DFT results

amorphous InGaZnO$_4$ cooled from the melt at 3 K/ps, O atom (bonded to 2 In and 1 Ga; to 3 In and 1 Ga without the defect; 2.94 Å from the defect) at an O vacancy holding one H (charge +1; as H on metal; the missing O was bonded to 1 In, 1 Ga and 2 Zn; nearest metals Zn at 1.8 Å, In at 2.2 Å, Zn at 2.3 Å, Zn at 3.0 Å and Ga at 3.1 Å); HSE06 on r²SCAN geometries (remark: such values missed their lab check; a learned potential made the glass); ¹⁷O quadrupole coupling constant (C_Q): 3.86 MHz